DFT results

formula & case & functional & remark & result \\
\hline
loss of one I atom from adsorbed SiFI$_2$ to the Co/Si-terminated CoSi$_2$(110) surface, leaving SiFI* and I* & - & r2SCAN+rVV10//rev-vdW-DF2 & the same calculation in rev-vdW-DF2 missed its lab check & transition-state energy relative to the adsorbed reactant 0.03 eV \\
surface step SiH$_2$I$_2$* → SiH$_2$I* + I* on the Ni termination of δ-Ni$_2$Si(100) (cell axes b < a < c) covered beforehand with 2.9 CH$_2$CHCH$_2$ per nm² & slab cell with a surface area of 1.05 nm² & rev-vdW-DF2 & this method missed its lab check on clean surfaces' barriers; the layer rearranges into a higher form than its reference, and a lower one may exist; it may split as it lands; the barrier may be too high, as the path starts above the reactants' lowest state; the saddle has no imaginary mode on a rigid slab; the barrier may be too low, as DFT didn't follow the whole path & transition-state energy relative to the adsorbed reactant 0.88 eV \\
reaction Ru(cod)(CO)3* → Ru(cyclo[CCH2CH2CHCHCH2CH2CH])(CO)3* + H* on Ru(0001) precovered with 7.5 CO per nm² & 1.59 nm² cell, cod: 1,5-cyclooctadiene & optB88-vdW//rev-vdW-DF2 & the same calculation in rev-vdW-DF2 missed its lab check on clean surfaces' barriers; a ligand is bound by another atom than usual & transition-state energy relative to the adsorbed reactant 0.70 eV \\
dissociation of adsorbed NH$_3$ into adsorbed NH$_2$ and H on NH-precovered Mo(321) (14.4 NH per nm²) & slab cell with a surface area of 1.11 nm² & RPBE//rev-vdW-DF2 & the search may have missed a lower arrangement of the layer & transition-state energy relative to the adsorbed reactant 0.61 eV; activation energy of the reverse reaction from the separately adsorbed products 1.82 eV; change in transition-state energy from the clean surface, with both energies relative to the gas 0.49 eV \\
dissociation of adsorbed RhCl(CO)$_2$ into adsorbed Rh(CO)$_2$ and Cl on NH-precovered Rh(211) (7.5 NH per nm²) & slab cell with a surface area of 1.07 nm² & optB88-vdW//rev-vdW-DF2 & the same calculation in rev-vdW-DF2 missed its lab check on clean surfaces' barriers; the layer rearranges into a higher form than its reference, and a lower one may exist; an adsorbed state may be short-lived & transition-state energy relative to the adsorbed reactant 0.01 eV \\
the reaction H2* → 2 H* on Ir(211) precovered with 2.2 hfac per nm² & 1.82 nm² cell, hfac: hexafluoroacetylacetonate & r2SCAN+rVV10//rev-vdW-DF2 & the same calculation in rev-vdW-DF2 missed its lab check on clean surfaces' barriers; it may split as it lands; the saddle is mainly another motion than the bond's breaking & transition-state energy relative to the adsorbed reactant 0.02 eV \\
CH$_3$N(CH$_3$)CH$_2$CH* → N(CH$_3$)$_2$* + CH$_2$CH* step on the Ni/Si-terminated NiSi(010) slab (bulk axes ordered b < a < c) & - & rev-vdW-DF2 & this method missed its lab check & transition-state energy relative to the adsorbed reactant 0.90 eV \\
reaction AlH3(N(CH3)3)* → AlH2(N(CH3)3)* + H* on Al/Ni-terminated NiAl(110) precovered with 2.1 PF3 per nm² & slab cell with a surface area of 0.94 nm² & optB88-vdW//rev-vdW-DF2 & the same calculation in rev-vdW-DF2 missed its lab check on clean surfaces' barriers & transition-state energy relative to the adsorbed reactant 0.11 eV; TS energy vs. gas-phase reactant -1.97 eV; change in transition-state energy from the clean surface, with both energies relative to the gas -0.26 eV \\
reaction AlCpCl2* → AlCl2* + (Cp)* on Al/Cu-terminated η2-CuAl(001) (axes b < c < a) & - & optB88-vdW//rev-vdW-DF2 & the same calculation in rev-vdW-DF2 missed its lab check & transition-state energy relative to the adsorbed reactant 0.70 eV; TS energy vs. gas-phase reactant -1.70 eV \\
Hf(NH$_2$)(HI)I$_3$* formation from Hf(NH$_3$)I$_4$* on Hf/N-terminated HfN(100) & - & RPBE//rev-vdW-DF2 & - & transition-state energy relative to the adsorbed reactant 1.53 eV \\
I elimination from adsorbed SiH$_2$I$_2$ to adsorbed SiH$_2$I on Si-terminated RhSi(011) (MnP-type, lattice axes b < a < c) carrying 10.1 F/nm² & slab cell with a surface area of 1.58 nm² & RPBE//rev-vdW-DF2 & the surface itself rearranges; the layer rearranges into a lower form than its reference; the layer has a lower arrangement that the search missed; the barrier may be too high, as the path starts above the reactants' lowest state; counts from the reactant's rearranged layer; the top may be too high, as its layer is in a higher form than the reactant's; may include a further rebuilding of the surface & transition-state energy relative to the adsorbed reactant 4.18 eV \\
SiH$_2$I$_2$* dissociation into SiHI$_2$* and H* on Si-terminated Mo$_3$Si(110) with 8.9 preadsorbed Cl atoms per nm² & slab cell with a surface area of 1.35 nm² & rev-vdW-DF2 & this method missed its lab check on clean surfaces' barriers; it may split as it lands; the barrier may be too high, as the path starts above the reactants' lowest state; the surface itself rearranges; the layer rearranges into a higher form than its reference, and a lower one may exist & transition-state energy relative to the adsorbed reactant 2.46 eV \\